First-principles data

Calculations on the step N2H4* + Br* → NH2NH* + HBr* on Mo(321) with a preadsorbed Br coverage of 6.3 nm⁻² (in-plane cell area 1.11 nm²) with rev-vdW-DF2 (remark: the layer rearranges into a higher form than its reference, and a lower one may exist) yield a length of the breaking N-H bond in the transition state of 1.65 Å, a hydrogen-bromine distance in the activated complex (bond being formed) of 1.56 Å, a rigid-slab imaginary frequency at the first-order saddle point, given as a positive number of 348 1/cm, a q_Bader(ads) at the TS of -0.48 e and a ZPE correction to the forward barrier of -0.21 eV.